Simulation summary

wurtzite AlN with Gd on 16.7% of the cation sites, (0001) film at -3% biaxial strain, one quasi-random Al40Gd8N48 cell
functional: r2SCAN+rVV10
remark: not checked against measurements
static dielectric constant in the c-plane, strain-clamped: 9.20
static dielectric constant parallel to c at constant strain, ε∥^S: 10.78

gas-phase reaction Ti(iPr)(OMe)3 → TiH(OMe)3 + propene
functional: ωB97M-V//PBE0-D3(BJ)
remark: not checked against measurements
molar enthalpy of reaction, Δ_rH_m, at 298 K: 108.0 kJ/mol
Gibbs free energy of reaction at 298 K and 1 bar: 60 kJ/mol
Gibbs free energy of reaction at 500 K and 1 bar: 25 kJ/mol
Gibbs free energy of reaction at 700 K and 1 bar: -10 kJ/mol

Cu2O(100) with 5.6 bridging OH per nm² (a model of copper's native oxide), reaction Mo(cht)(CO)3 → Mo(cht)(CO)2* + CO (Mo(cht)(CO)3 = tricarbonyl(cycloheptatriene)molybdenum), 1.43 nm² cell, gas at 10 Pa
functional: transition-state theory on HSE06-D3(BJ)//r2SCAN+rVV10
remark: r2SCAN+rVV10 missed its lab check on sticking probabilities
log10 of the site-normalised net rate (s⁻¹) at 150 °C, parallel reactions not considered: -8.6
log10 of the site-normalised net rate (s⁻¹) at 250 °C, parallel reactions not considered: -7.3
log10 of the site-normalised net rate (s⁻¹) at 350 °C, parallel reactions not considered: -6.4
log10 of the site-normalised net rate (s⁻¹) at 450 °C, parallel reactions not considered: -5.7

ZrB2 (space group P6/mmm), Cu migration by the vacancy mechanism, on Zr's site, paired with a vacancy of Zr
functional: optB86b-vdW on r2SCAN geometries
remark: not checked against measurements; an upper bound; activation energies built on it missed their lab check
activation energy for migration within the (001) plane: 4.12 eV
highest transition-state energy among the impurity hops, referenced to the ground-state impurity–vacancy complex: 0.20 eV

mixed NH2- and H-terminated Si(100)-(2×1), one of each on every dimer, NH2 all on one side of the dimer row, reaction N-H* + SiMe3(NMe2) → N-SiMe3* + HNMe2 (first ligand exchange), 1.18 nm² cell
functional: rev-vdW-DF2//r2SCAN+rVV10
remark: not checked against measurements
E_ads of the unreacted molecule (negative = bound): -0.49 eV
reaction energy after desorption of the gaseous product, relative to the separated reactants: -0.31 eV
pre-desorption reaction energy, from separated reactants to adsorbed products: -0.70 eV
desorption energy of the gaseous product: 0.39 eV

AlN (aluminum nitride), complex of an Al-site vacancy and N-site O, charge -1, spin 1/2, about C1 symmetry, nucleus: O with 3 Al at 1.81 to 1.82 Å, part of the defect, 3.56 Å from the atom with the most spin
functional: DD-PBE0 on HSE06 geometries
isotropic ¹⁷O hyperfine constant A_iso: 0.71 MHz
anisotropic ¹⁷O hyperfine coupling constant b (A∥ = a + 2b): -0.31 MHz
oxygen-17 quadrupole coupling constant (QCC): 3.50 MHz
net unpaired spin inside the atomic Voronoi polyhedron: 0.001 electrons

H2O on the bare GaAs(110) surface, coverage 0.74 per nm², intact
functional: RPA+rSE@PBEsol//r2SCAN+rVV10
remark: this method missed its lab check
adsorption energy (negative if bound): -0.90 eV

amorphous Ta2O5 with 4.7×10¹⁴ OH/cm², reaction HfCp(OMe)3 → Hf(C5H5)(OMe)2* + OMe* (HfCp(OMe)3 = (cyclopentadienyl)trimethoxohafnium), 1.27 nm² cell, gas at 10 Pa
functional: transition-state theory on r2SCAN+rVV10
remark: this method missed its lab check on sticking probabilities; crowded by its periodic images; includes a rearrangement of the surface; one patch of a glass that a learned potential made; the product can fall back, so it assumes a further step that takes 1 s; the saddle may be that of another motion; the slab has a lower form; with estimated vibrations
log10 of the site-normalised net rate (s⁻¹) at 150 °C, parallel reactions not considered: 0.6
log10 of the site-normalised net rate (s⁻¹) at 250 °C, parallel reactions not considered: 0.6
log10 of the site-normalised net rate (s⁻¹) at 350 °C, parallel reactions not considered: -1.8
log10 of the site-normalised net rate (s⁻¹) at 450 °C, parallel reactions not considered: -4.2

hydroxylated m-ZrO2(-111), bridging OH coverage 4.5 nm⁻², reaction O-H* + MoO2Cl2 → O-MoO2Cl* + HCl at a full inhibitor layer of trimethoxy(propyl)silane (bound by Si(nPr)(OMe)3 + H* → SiC5H13O2* + CH4O; 2.3 per nm²), 1.33 nm² cell, gas at 10 Pa
functional: transition-state theory on rev-vdW-DF2//r2SCAN+rVV10
remark: not checked against measurements; no saddle was found; other bonds change too; the products lie above the transition state; with estimated vibrations
log10 of the site-normalised net rate (s⁻¹) at 250 °C, parallel reactions not considered: -10.0
log10 of the site-normalised net rate (s⁻¹) at 400 °C, parallel reactions not considered: -7.8
log10 of the site-normalised net rate (s⁻¹) at 550 °C, parallel reactions not considered: -6.3

F on O's site in amorphous In-Ga-Zn oxide (In:Ga:Zn = 2:1:2), at an O site originally bonded to Ga at 1.90 Å, Zn at 2.05 Å, Zn at 2.05 Å, Zn at 2.05 Å
functional: HSE06
remark: a learned potential made the glass; not checked against measurements; one site in one model; in a larger cell the conduction band may take its electrons; includes a lasting rearrangement of the glass
(−1/+1) thermodynamic transition level below the conduction band edge: -1.14 eV

anatase TiO2 (space group I41/amd), Al on Ti's site next to a vacancy of O, charge +2, spin 1/2, about C1 symmetry, nucleus: O with 3 Ti at 1.90 to 2.03 Å, 2.7 Å from the atom with the most spin
functional: r2SCAN on HSE06 geometries
remark: the defect's images may have set the spin's place
net unpaired spin inside the atomic Voronoi polyhedron: 0.056 electrons

adsorbed indium cluster of 4 atoms on clean α-Al2O3(0001), lowest form found, unreacted with the surface
functional: r2SCAN+rVV10
remark: this method missed its lab check; the flat form isn't level
energy gain per atom on clustering of isolated adatoms (positive if clustering is favourable): 0.43 eV
energy required to detach a single atom from the cluster onto the bare surface as an isolated adatom: 0.90 eV
per-atom atomization energy of the supported cluster, to free atoms and the bare surface: 2.22 eV
binding energy relative to separate adsorbed clusters of 2 and 2 atoms (positive if bound): 0.56 eV